Simulation summary

compound  space group  system  theory  remark  result
sapphire (alumina)  -  gallium dopant on an aluminum site complexed with an interstitial hydrogen atom, spin state with total moment 1 μB for defect charge -2 and 0 μB for defect charge -3, metastable form of the defect at charge -3  HSE06  the pair isn't bound at some charges  (2−/3−) triple acceptor level above the valence band 8.04 eV; (2−/3−) triple acceptor level below the conduction band 0.08 eV
monoclinic HfO2  P21/c  Mg on Hf's site next to Ti on Hf's site, in its lowest form at each charge  DD-r2SCAN  the pair may not be bound; not checked against measurements  (2−/3−) triple acceptor level above the valence band 4.73 eV; pressure coefficient of the (-2/-3) charge transition level with respect to the valence band edge 33 meV/GPa; linear pressure coefficient of E_CBM − ε(-2/-3) -25 meV/GPa